Na2RbCsCl4 (P2/m, monoclinic) was studied in r²SCAN+rVV10, where its electron mass (along b) equals 0.42 m_e, its electron mass (along a) equals 0.42 m_e and its electron mass (normal to the ab plane) equals 0.47 m_e. In5PtBa (P4/mmm, tetragonal) was studied in DFT-r2SCAN, where its resistivity times mean free path along worst axis equals 22.5 ×10⁻¹⁶ Ω m². Within r²SCAN+rVV10, AmRb2Br6 (C2/m, monoclinic) is found to have a magnetisation of 0.19 T. Ir2Sr3C (C2/c, monoclinic) was studied in DFT-r2SCAN, where its calculated band gap equals 0.00 eV. Au4SrGe3 (P4/mmm, tetragonal) was studied in DFT-r2SCAN, where its reflectance (450 nm) equals 53 %, its reflectance (550 nm) equals 55 %, its reflectance (633 nm) equals 54 % and its reflectance (650 nm) equals 55 %. Within r²SCAN+rVV10, Sr3ZnGa (Cmcm) is found to have a bulk modulus of 24 GPa. CsTcF8 (P4/nmm) was studied in DFT-r2SCAN, where its electrons per atom (filled shells, Cs 5p) equals 6.0, its band centre from the valence band top (filled shells, Cs 5p) equals -3.68 eV, its electrons per atom (filled shells, Tc 4d) equals 3.8, its band centre from the valence band top (filled shells, Tc 4d) equals -5.38 eV, its electrons per atom (filled shells, F 2p) equals 5.4 and its band centre from the valence band top (filled shells, F 2p) equals -2.07 eV. Within DFT-r2SCAN, Ga4V3Hf2 (P21/c, monoclinic) is found to have a states at the Fermi level of 0.30 per eV per atom. Within r²SCAN + SOC, RhLaTe (F-43m, cubic) is found to have a valence split off energy of 0.18 eV, a valence spin splitting of 0.00 meV and a conduction spin splitting of 0.00 meV. BaLi2P2O7 (C2/c, monoclinic) was studied in DFT-r2SCAN, where its bulk modulus equals 62 GPa. Within DFT-r2SCAN, Pt2Ca3 (P-3m1, trigonal) is found to have a wavelength (dip in reflectance) of 480 nm and a reflectance (dip in reflectance) of 34 %. Within r²SCAN+rVV10, NpSr2Cs2S6 (C2/m, monoclinic) is found to have a mean Bader charge (Cs) of 0.82 e, a mean Bader charge (Sr) of 1.52 e, a mean Bader charge (Np) of 2.04 e and a mean Bader charge (S) of -1.12 e. Within DFT-r2SCAN, Fe4TiY (F-43m, cubic) (remark: metallic, and in good metals electrons carry most of the heat) is found to have a bulk over shear modulus of 1.78, a longitudinal sound speed of 5.61 km/s, a transverse sound speed of 3.18 km/s, a mean sound speed of 3.54 km/s, a Debye temperature of 426 K and a minimum lattice thermal conductivity of 1.1 W/(m K). Within DFT-r2SCAN, Sc2YLa (Amm2, orthorhombic) is found to have a volume of 30.5 Å³ per atom. Within DFT-r2SCAN, recoil-free γ-ray resonance absorption by iridium-193 in Pt2Ir3V3 (Immm, orthorhombic) is found to have a mean isomer shift against Ir metal of 1.00 mm/s. SnCu2LaSb (P4/nmm, tetragonal) was studied in DFT-r2SCAN, where its states at Fermi level with spin-orbit coupling equals 0.10 per eV per atom. Within DFT-r2SCAN, IrNiMnNb (Pmmm, orthorhombic) is found to have a mean interband ε2 from 800 to 2500 nm of 31. ZnAmSbO (P4/nmm, tetragonal) was studied in DFT-r2SCAN, where its unscreened plasma energy of free electrons equals 2.55 eV, its least unscreened plasma energy over polarisations equals 0.66 eV, its lowest plasmon equals 9.93 eV, its sunlight absorbed by an opaque piece equals 63 %, its daylight through a 10 nm film equals 49 % and its width of hyperbolic range equals 0.35 eV. Within r²SCAN+rVV10, AgCuIn2Se4 (I-42m) is found to have a wavelength (dip in reflectance) of 500 nm and a reflectance (dip in reflectance) of 24 %. SnLa3Si (Cmmm, orthorhombic) was studied in DFT-r2SCAN, where its states at Fermi level with spin-orbit coupling equals 0.69 per eV per atom. Pt2HfY2 (P4/mbm, tetragonal) was studied in DFT-r2SCAN, where its unscreened plasma energy of free electrons equals 3.23 eV, its least unscreened plasma energy over polarisations equals 3.03 eV, its lowest plasmon equals 12.22 eV, its sunlight absorbed by an opaque piece equals 44 %, its daylight through a 10 nm film equals 24 % and its width of hyperbolic range equals 0.00 eV. LiSbBr4 (P2/m, monoclinic) was studied in r²SCAN+rVV10, where its nearest neighbours (Li–Br) equals 2.73 Å and its nearest neighbours (Sb–Br) equals 2.77 Å. Within DFT-r2SCAN, Au2Ag4Mg (P1, triclinic) is found to have a states at the Fermi level of 0.27 per eV per atom. TlRaIO6 (P312) was studied in DFT-HSE06, where its calculated least direct gap equals 3.14 eV, its calculated band gap with spin-orbit coupling equals 3.08 eV and its calculated least direct gap with spin-orbit coupling equals 3.12 eV.